## Sn6S2SeTe3 (No. 12), (010) facet, d_slab = 12.9 Å
DFT (PBEsol) results
calculated band gap: 0.40 eV

## titanium platinum aluminum antimonide (Ti2Pt2AlSb) (No. 122)
revTPSS results
remark: doubtful
mean electron effective mass: 0.60 electron masses

## Mn3Pd7 intermetallic (No. 12), (100) facet, d_slab = 20.3 Å
hybrid DFT (HSE06) results
remark: not the ground state
net magnetic moment: 1.47 μB per atom

## HPbOI (Pnma), (010) surface, 6.3 Å film
vdW-DF-C09 results
ionization potential: 5.38 eV

## Li2BiSbTe4 (No. 10), neutral Sb antisite on the Bi site, 32-site supercell
HISS+SOC results
calculated widest gap near the Fermi level: 0.715 eV
calculated gap between filled and empty levels: 0.715 eV

## HfS (I41md)
r2SCAN+D3(BJ) results
volume: 16.9 Å³ per atom

## barium yttrium oxide (Ba3Y2O6) (No. 139)
DFT-LDA results
remark: doubtful: it includes the strain energy of another functional's geometry
formation energy: -3.42 eV per atom

## tantalum hydride (TaH2) (No. 225), (111) facet, d_slab = 15.6 Å
r2SCAN+SOC results
surface energy: 1.04 J/m²

## barium strontium bismuth oxide (BaSrBi4O12) (No. 12)
SevenNet-l3i5 (machine-learned potential) results
bulk modulus: 63 GPa

## Hf6TiC5N2 (Cm), neutral C vacancy (site 1 of 5), 42-atom cell
r2SCAN+rVV10 results
remark: doubtful: the average over energy may be far from the value at the Fermi level itself, and can even change the other way
density of states within about 0.4 eV of the Fermi level: 0.188 states/eV per atom

## cesium lithium copper bromide (CsLiCu2Br4) (No. 23), (100) facet, d_slab = 9.8 Å
DFT-LDA results
ionization potential: 5.72 eV

## Fe2Pd3Ni intermetallic, film with its surfaces parallel to the (100) planes, thickness ≈ 12 Å, indexed as {112} in the underlying tetragonal cell, Ru substituted for the outermost Fe
hybrid DFT (HSE06) results
work function: 4.23 eV

## Ru3PtGa4 (R-3m), neutral Ga vacancy (8-fold site), 32-atom cell
HSE12 results
remark: doubtful: the average over energy may be far from the value at the Fermi level itself, and can even change the other way
density of states within about 0.4 eV of the Fermi level: 0.261 states/eV per atom

## tantalum niobium vanadium carbide (TaNb5V2C4) (No. 6), neutral Ta antisite on the Nb site (site 1 of 5), 24-site supercell
DFT (r2SCAN) results
mean outward shift of the defect site's first shell of neighbours: -0.007 Å
largest shift of a host atom: 0.013 Å

## A15 Ta3Sn, Pb atom occupying a Ta lattice site, sublattice concentration 1/24
DFT (PBEsol) results
substitution energy: 1.61 eV

## CaMn2NP (No. 63)
DFT (PBEsol) results
bulk modulus: 173 GPa

## Zr3Co2Cu intermetallic (No. 123), (110) facet, d_slab = 9.0 Å
optPBE-vdW results
calculated band gap: 0.00 eV

## Y6Rh5Ga (Immm), (001) surface, 21.7 Å film
r2SCAN+rVV10 results
work function: 3.45 eV

## hexagonal LiO (No. 194), K atom occupying a Li lattice site (site 2 of 2), sublattice concentration 1/16
r2SCAN+D4 results
substitution energy: 4.15 eV

## V2Au3 (P4/nmm)
DFT (PBEsol) results
remark: doubtful
lattice constant a: 3.296 Å
lattice constant c: 14.34 Å
density: 14.77 g/cm³
mean distance to the nearest neighbour: 2.709 Å
shortest distance between two atoms: 2.685 Å

## scandium tungsten carbide (Sc2W2C3) (No. 12), (110) facet, d_slab = 9.1 Å
r2SCAN+SOC results
work function: 2.80 eV

## ScCo4Al8 intermetallic (No. 139)
DFT (r2SCAN) results
density of states within about 0.4 eV of the Fermi level: 0.645 states/eV per atom

## CoPt3Ni2 intermetallic (No. 65), (010) facet, d_slab = 11.4 Å
DFT (PBEsol) results
work function: 5.37 eV

## Sb8TeSe2 (C2/m)
rev-vdW-DF2 results
energy of mixing from Sb8Te3 and Sb8Se3 in the R-3m structure: 7.167 meV/atom

## Si4SeS (No. 2)
BEEF-vdW results
shear modulus (Hill average): 19.13 GPa
Young's modulus (Hill average): 46.47 GPa
highest zone-centre vibration of the computed cell: 533.2 cm⁻¹
energy of mixing from Si2Se and Si2S in the Cmcm structure: -2.304 meV/atom
Poisson's ratio (Hill average): 0.215

## hafnium tin platinum selenide (HfSnPt2Se8) (No. 12), neutral Se vacancy (site 1 of 4), 24-site supercell
optB88-vdW results
density of states within about 0.4 eV of the Fermi level: 0.332 states/eV per atom

## Nb2AsP (No. 44)
DFT (r2SCAN) results
density of states within about 0.4 eV of the Fermi level: 0.238 states/eV per atom

## Hf2CSb (No. 166), (11-20) facet, d_slab = 6.8 Å
DFT (PBEsol) results
surface energy: 1.90 J/m²

## beryllium zinc telluride (BeZnTe2), film with its surfaces parallel to the (010) planes, film thickness ca. 8 Å, Miller–Bravais indices {11-20} in the underlying hexagonal lattice
HISS results
electron affinity: 2.86 eV

## Ga2SeS, Sb atom occupying a Se lattice site in a sheet, sublattice concentration 1/8
DFT (r2SCAN) results
remark: doubtful
ionization potential: 5.95 eV

## FeCoPt4Ni4 (P4mm), (110) surface, 5.6 Å film
hybrid DFT (HSE06) results
net magnetic moment: 1.14 μB per atom

## MoOCl3 (P21/c), Ta substituting for Mo, 1 in 8
DFT-LDA results
calculated gap between filled and empty levels: 0.419 eV